DFT results

[r²SCAN] ZnPH (Cc): volume = 16.6 Å³/atom
[r²SCAN + spin-orbit coupling] monoclinic YSbI₆ (C2): valence spin splitting = 120 meV, conduction spin splitting = 49 meV, conduction spin splitting coefficient α = 0.29 eV Å
[r²SCAN] tetragonal ScFeNiGe₂ (I4̄m2): formation energy = -0.45 eV/atom
[r²SCAN] BaRh4B (P6/mmm): interband ε2 (0.5 eV) = 69, interband ε2 (0.75 eV) = 54, interband ε2 (1 eV) = 43, interband ε2 (1.25 eV) = 35, interband ε2 (1.5 eV) = 31, interband ε2 (2 eV) = 24
[r²SCAN] Ba2CaTaO6 (C2/m): mean Bader charge (Ba) = 1.60 e, mean Bader charge (Ca) = 1.57 e, mean Bader charge (Ta) = 2.99 e, mean Bader charge (O) = -1.29 e
[r²SCAN] orthorhombic Y₃In₃Al₂ (Cmcm): permittivity at 633 nm (ε1) = 1.3, permittivity at 633 nm (ε2) = 20
[r²SCAN] orthorhombic Mg₂WO₅ (Cmcm): r2SCAN gap without the coupling = 2.85 eV
[r²SCAN] cubic perovskite NdAlO₃ (Pm3̄m): bulk over shear modulus = 1.42, longitudinal sound speed = 7.84 km/s, transverse sound speed = 4.72 km/s, mean sound speed = 5.22 km/s, Debye temperature = 709 K, minimum lattice thermal conductivity = 2.0 W/(m K)